Simulation summary

Calculations on BaSr2Mg3O6 (barium strontium magnesium oxide) (C2, No. 5) with HSE06 yield an arithmetic mean of the Voigt and Reuss shear moduli of 41.96 GPa, a Young's modulus (Voigt–Reuss–Hill average) of 108.9 GPa, a BaMgO2–SrMgO2 mixing energy (P3121 endmembers as reference) of 3.709 meV atom⁻¹, a Poisson's ratio (Hill) of 0.298, a longitudinal wave velocity of the polycrystalline aggregate of 5.877 km s⁻¹ and a transverse sound velocity vt of the polycrystalline aggregate of 3.155 km s⁻¹.

Calculations on a neutral Pd-on-Sc antisite in Sc3Pd2In4 (P-6) (27-atom cell, from the pure elements) with r2SCAN yield an E_form of 1.44 eV.

Calculations on the (001) surface plane of CuMn2As2O8 (P-1, No. 2) (18.5 Å film) with optB88-vdW yield a net magnetic moment μ of 0.69 μB/atom.

Calculations on the (110) surface of Ta2NbMo3 (P4/mmm) (6.8 Å film) with PET-OMat-S (machine-learned potential) yield a specific surface energy of 2.61 J/m².

Calculations on the (100) surface plane of Cd2SeTe (P4/nmm, No. 129) (8.3 Å film) with vdW-DF3-opt2 (remark: doubtful: it includes the strain energy of another functional's geometry) yield a specific surface energy of 0.25 J/m².

With r2SCAN, we obtain for Hf2VTa6C6 (hafnium vanadium tantalum carbide) (Immm, No. 71) a DOS near EF (about ±0.4 eV) of 0.349 states/eV per atom, a degree of spin polarisation around EF of -0.06 %, a largest local magnetic moment (spin contribution) of 0.879 μB and a HfTa2C2–VTa2C2 mixing energy (Immm endmembers as reference) of 34.30 meV atom⁻¹.

With optB86b-vdW, we obtain for a substitutional tungsten impurity at the indium site (W_In) in rock-salt indium(II) telluride (1 in 16) a DOS near EF (about ±0.4 eV) of 0.437 states/eV per atom.

With r2SCAN, we obtain for NaCrSe2 (sodium chromium selenide) (P-3m1, No. 164) a unit cell dimension a of 3.749 Å and a length of lattice vector c of 6.837 Å.

Calculations on As substituting for Te in Cd2Zn2Se3Te (C2) (1 in 4) with PET-OMat-S (machine-learned potential) yield a ΔE_sub of 1.04 eV.

With HSE06, we obtain for Ag2SiTe3 (Cmc21, No. 36) a formation energy of -0.17 eV atom⁻¹.

Calculations on a neutral Mg-on-Au antisite in Mg3Pt2Au (P4/mmm) (54-atom cell) with HSE12s yield a DOS near EF (about ±0.4 eV) of 0.212 states/eV per atom.

Calculations on a substitutional aluminum impurity at the zinc site (Al_Zn) (site 2 of 4) in Zn4Hg2S3Se3 (P1, No. 1) (1 in 8) with PBEsol yield a ΔE_sub of 0.46 eV.

With HISS, we obtain for the (100) surface plane of BeAg2SnS4 (beryllium silver tin sulfide) (I-4, No. 82) (5.6 Å film) a VBM depth below vacuum of 6.45 eV.

With HSE06, we obtain for substitutional copper (Cu_Ag) in hcp metallic silver (1 in 36) a ΔE_sub of 0.30 eV.

With HSEsol, we obtain for a substitutional phosphorus impurity at the nitrogen site (P_N) (site 2 of 2) in Sc5MoN6 (scandium molybdenum nitride) (C2/m, No. 12) (1 in 18) (remark: doubtful: the cells may differ in a second way, such as a distortion that only some of them made, so their differences needn't come from the stated change) a DOS near EF (about ±0.4 eV) of 0.233 states/eV per atom.

With r2SCAN, we obtain for Ga20SnP15Sb6 (Cm) a unit cell dimension a of 6.974 Å, a unit-cell parameter b of 12.06 Å and a length of lattice vector c of 23.03 Å.

With r2SCAN, we obtain for the (001) surface of SrCuSn2 (Cmcm) (4.5 Å film) a WF of 3.75 eV.

Calculations on AuAl8 intermetallic (I4/mmm, No. 139) with r2SCAN yield a cell volume per atom of 15.9 Å^3/atom.

Calculations on a neutral cadmium monovacancy (V_Cd) in CdSn2Te3 (cadmium tin telluride) (I4/mmm, No. 139) (30-atom cell) with r2SCAN yield a DOS near EF (about ±0.4 eV) of 0.271 states/eV per atom.

With r2SCAN, we obtain for substitutional iridium (Ir_W) (12-fold site) in wolfram (Pm-3n, No. 223) (1 in 32) a unit cell dimension a of 5.044 Å, a ⟨dNN⟩ (dopant site, 12-fold coordination) of 2.817 Å and a change in cell volume per atom of -0.513 %.

Calculations on a (001) slab of CdHgTe2 (cadmium mercury telluride) (about 12 Å thick (on the ordered crystal's own axes), with Se for the outermost Te) with HSE06 yield an electron affinity χ of 3.92 eV.

Experimentally, Ni (phase not stated) has a work function of 5.22 eV (one particular crystal face). Calculations on the (10-11) surface plane of hcp nickel (P63/mmc, No. 194) (3.7 Å film) with PBEsol+SOC yield a WF of 5.08 eV.

With PBEsol, we obtain for a neutral barium monovacancy (V_Ba) in Ba2SrPd4Sn3 intermetallic (P-4m2, No. 115) (30-atom cell) a mean outward relaxation of the nearest neighbours around the defect of -0.021 Å and a greatest distance moved by any host atom of 0.591 Å.

Calculations on a substitutional lead impurity at the thallium site (Pb_Tl) in CsHgTlCl6 (cesium mercury thallium chloride) (P312, No. 149) (1 in 6) with r²SCAN+rVV10 yield a total spin magnetic moment of the cell of 1 μB and a largest local magnetic moment (spin contribution) of 0.215 μB.